Simulation summary

normal spinel magnesium aluminate, tungsten interstitial defect (W$_{\mathrm{i}}$) / HSE06 (remark: a lower state may be missing; this method missed its lab check on levels) / PL band width W(300 K) for electron capture by the +4 state: 0.78 eV
ferroelectric LiNbO3 (space group R3c), Ir on Nb's site / DD-RSH-CAM (remark: a charge may not be stable) / spectral width of the emission at T = 300 K (h⁺ capture, initial q = -1): 0.69 eV
ordered Mg$_{0.25}$Zn$_{0.75}$Se (space group No. 215), gold incorporated on the magnesium sublattice (Au$_{\mathrm{Mg}}$), atomically ordered alloy / DD-RSH-CAM (remark: this method missed its lab check on levels) / PL band width W(300 K) for electron capture by the 0 state: 0.31 eV
ordered ZnSe$_{0.25}$S$_{0.75}$ (space group No. 215), ruthenium interstitial defect (Ru$_{\mathrm{i}}$), atomically ordered alloy / DD-RSH-CAM (remark: a lower state may be missing; this method missed its lab check on levels) / PL band width W(300 K) for electron capture by the +2 state: 0.41 eV
rhombohedral Bi2Te3 (space group R-3m), vanadium (V, which isn't a vacancy) on Bi's site / HSE06 (remark: this method missed its lab check on levels) / PL band width W(300 K) for electron capture by the 0 state: 0.23 eV
bixbyite lanthanum oxide, tungsten incorporated on the lanthanum sublattice (W$_{\mathrm{La}}$), 24d site, 6-fold O coordination, mean distance 2.45 Å / DD-RSH-CAM / spectral width of the emission at T = 300 K (h⁺ capture, initial q = +2): 0.76 eV
Al$_7$BN$_8$ (space group No. 8), carbon interstitial defect (C$_{\mathrm{i}}$), atomically ordered alloy / DD-RSH-CAM (remark: a lower state may be missing; this method missed its lab check on levels) / spectral width of the emission at T = 300 K (h⁺ capture, initial q = +1): 0.93 eV
rutile germanium(IV) oxide (space group P4₂/mnm), Er substituting for Ge / DD-RSH-CAM (remark: a charge may not be stable; this method missed its lab check on levels) / PL band width W(300 K) for electron capture by the 0 state: 0.80 eV
cubic boron phosphide, platinum incorporated on the boron sublattice (Pt$_{\mathrm{B}}$) / HSE06 / PL band width W(300 K) for electron capture by the +1 state: 0.22 eV
InAl3As4 (space group P-43m), Ge on Al's site, an ordered alloy / HSE06 (remark: this method missed its lab check on levels) / spectral width of the emission at T = 300 K (h⁺ capture, initial q = 0): 0.26 eV
Al2SbAs (space group P-4m2), interstitial Cr, an ordered alloy / HSE06 (remark: a lower state may be missing; a charge may not be stable; this method missed its lab check on levels) / PL band width W(300 K) for electron capture by the +2 state: 0.21 eV
zinc-blende CdTe (space group F-43m), Sn on Cd's site / HSE06 / PL band width W(300 K) for electron capture by the +2 state: 0.32 eV
1T-hafnium disulfide, bismuth incorporated on the hafnium sublattice (Bi$_{\mathrm{Hf}}$) / DD-RSH-CAM (remark: may be too shallow; a less sure level; this method missed its lab check on levels) / PL band width W(300 K) for electron capture by the 0 state: 0.31 eV
rhombohedral barium titanate, manganese incorporated on the titanium sublattice (Mn$_{\mathrm{Ti}}$) / HSE06 (remark: this method missed its lab check on levels) / spectral width of the emission at T = 300 K (h⁺ capture, initial q = -2): 0.73 eV
2H-molybdenum diselenide, bismuth incorporated on the selenium sublattice (Bi$_{\mathrm{Se}}$) / HSE06 (remark: not checked against measurements) / PL band width W(300 K) for electron capture by the 0 state: 0.16 eV
Ge4SeS3 (space group P-1), Si on Se's site, an ordered alloy / DD-RSH-CAM (remark: not converged with the cell's size; a charge may not be stable) / PL band width W(300 K) for electron capture by the -1 state: 0.27 eV
CuAu-ordered GaAlAs2 (space group P-4m2), interstitial W, an ordered alloy / DD-RSH-CAM (remark: a lower state may be missing; this method missed its lab check on levels) / spectral width of the emission at T = 300 K (h⁺ capture, initial q = 0): 0.21 eV
ordered In$_{0.5}$Al$_{0.5}$P (space group No. 115), silver incorporated on the indium sublattice (Ag$_{\mathrm{In}}$) / DD-RSH-CAM / PL band width W(300 K) for electron capture by the -1 state: 0.24 eV
ordered Mg$_{0.5}$Zn$_{0.5}$Se (space group No. 115), palladium incorporated on the zinc sublattice (Pd$_{\mathrm{Zn}}$), atomically ordered alloy / DD-RSH-CAM / spectral width of the emission at T = 300 K (h⁺ capture, initial q = -1): 0.34 eV
ordered Ga$_{0.25}$Al$_{0.75}$P (space group No. 215), platinum incorporated on the aluminum sublattice (Pt$_{\mathrm{Al}}$), atomically ordered alloy / HSE06 / spectral width of the emission at T = 300 K (h⁺ capture, initial q = -1): 0.27 eV
fluorite calcium fluoride, niobium incorporated on the calcium sublattice (Nb$_{\mathrm{Ca}}$) / HSE06 / PL band width W(300 K) for electron capture by the +2 state: 0.93 eV
ZrSiO4 (space group I41/amd), Rh on Zr's site / HSE06 / PL band width W(300 K) for electron capture by the 0 state: 0.70 eV
ordered Ga0.125Al0.875N (space group Cm, no. 8), Bi substituting for Al, alloy with ordered site occupancy, 4b crystallographic site with 4 adjacent nitrogen atoms, 1.89 Å away on average / DD-RSH-CAM / spectral width of the emission at T = 300 K (h⁺ capture, initial q = 0): 0.56 eV
luzonite Ga$_{0.75}$Al$_{0.25}$As (space group No. 215), silver incorporated on the gallium sublattice (Ag$_{\mathrm{Ga}}$), atomically ordered alloy / HSE06 / PL band width W(300 K) for electron capture by the -1 state: 0.18 eV
hexagonal molybdenum ditelluride, lithium incorporated on the molybdenum sublattice (Li$_{\mathrm{Mo}}$) / HSE06 / PL band width W(300 K) for electron capture by the 0 state: 0.17 eV
ordered Mg$_{0.5}$Zn$_{0.5}$O (space group No. 26), tin incorporated on the magnesium sublattice (Sn$_{\mathrm{Mg}}$), atomically ordered alloy / DD-RSH-CAM (remark: a charge may not be stable) / spectral width of the emission at T = 300 K (h⁺ capture, initial q = +1): 0.66 eV
ordered AlSb$_{0.125}$As$_{0.875}$ (space group No. 216), titanium interstitial defect (Ti$_{\mathrm{i}}$), atomically ordered alloy / HSE06 (remark: a lower state may be missing; this method missed its lab check on levels) / PL band width W(300 K) for electron capture by the +2 state: 0.21 eV
Al$_3$YN$_4$ (space group No. 8), barium incorporated on the yttrium sublattice (Ba$_{\mathrm{Y}}$), atomically ordered alloy / DD-RSH-CAM (remark: this method missed its lab check on levels) / PL band width W(300 K) for electron capture by the 0 state: 0.58 eV
wurtzite BeO (space group P63mc), Gd on Be's site / HSE06 (remark: the carriers may be the host's own; this method missed its lab check on levels) / spectral width of the emission at T = 300 K (h⁺ capture, initial q = 0): 0.80 eV
anatase TiO2 (space group I41/amd), Pd on Ti's site / HSE06 / spectral width of the emission at T = 300 K (h⁺ capture, initial q = -1): 0.68 eV
HfZrO4 (space group P-1), Co on Zr's site, an ordered alloy / HSE06 (remark: this method missed its lab check on levels) / PL band width W(300 K) for electron capture by the -1 state: 0.67 eV
hafnon (hafnium silicate), beryllium incorporated on the silicon sublattice (Be$_{\mathrm{Si}}$) / DD-RSH-CAM / PL band width W(300 K) for electron capture by the -1 state: 0.84 eV